DFT results

Formula & Symmetry & experiment & Theory & Result \\
\hline
orthorhombic Fe2Mn4Si2B & Amm2 & - & DFT (r2SCAN) & calculated density 6.34 g/cm^3; energy above the convex hull of competing phases 24 meV atom⁻¹; atomisation energy per atom 4.51 eV per atom; electronic DOS g(EF) 0.44 per eV per atom \\
LaCrO3 & R-3c & LaCrO3 (perovskite, Pnma): density = 6.74 g/cm³ & r2SCAN+U & calculated density 6.75 g/cm^3; energy above the convex hull of competing phases -125 meV atom⁻¹ \\
Eu2CrTaO6 & Pn-3 & - & r2SCAN+U & volume 12.2 Å^3/atom \\
orthorhombic Mn19O20 & I222 & - & r2SCAN+U & maximum local moment m_max 4.01 μ_B; magnetization 0.07 T; energy of the lowest non-ferromagnetic order relative to the ferromagnetic state -140 meV per magnetic atom \\
rhombohedral Ga2PtK & R-3m & - & DFT (r2SCAN) & net spin moment 0.00 Bohr magnetons per atom \\
CsCl-type BeCo & - & - & DFT-PBE & maximum local moment m_max 0.40 μ_B; magnetization 0.25 T; abs((N_↑ − N_↓)/(N_↑ + N_↓)) at EF 59 %; energy of the lowest non-ferromagnetic order relative to the ferromagnetic state 9 meV per magnetic atom \\
rhombohedral TlAu3Na2As2 & R-3m & - & DFT (r2SCAN) & volume 23.6 Å^3/atom \\
monoclinic LiAlS2O8 & Cm & - & DFT (r2SCAN) & calculated band gap Eg 6.67 eV \\